Calculated properties

r2SCAN+D3(BJ) predicts that NbNO2F6 (space group No. 12) has a mass per unit volume of 3.181 g cm⁻³. r2SCAN+SOC predicts that CaZnGe (space group No. 194) has an enthalpy of formation of -0.62 eV per atom. QSGW gives ZrSiO4 (space group Cmmm) a calculated bandgap of 4.44 eV. In the lab, ZrSiO4 (phase not stated) shows a band gap of 6.5 eV (approximate). PET-OMat-S+D3(BJ) (machine-learned potential) predicts that C10H12As2 (space group No. 2) has a V/N of 10.4 Å3/atom. r²SCAN gives Fr9Bi2Sb (space group No. 71) an enthalpy of formation of -0.43 eV per atom. PBEsol+D3 gives MgHgTe2 (space group No. 31) (uniaxial [010] strain of -0.75%) a direction-averaged hole mass mh (harmonic mean) of 0.443 m₀. GGA-PBEsol predicts that Ca2SnZnO4 (space group No. 10) (external pressure of 16 GPa) has a calculated Eg (direct) of 1.043 eV. r²SCAN gives Fe2CoPd3 (space group No. 10) a magnetic moment of 1.59 μB per atom.